Simulation summary

Cd2(PO4)(OH) [#2], gap: HSE06, wavelength: 589, thickness: 500 by r2SCAN+rVV10 → calculated Kane energy at the minimum direct band gap 0.00 eV
BaCu2S2 [#12], gap: HSE06, wavelength: 589, thickness: 500 by r²SCAN → calculated Kane energy at the minimum direct band gap 0.06 eV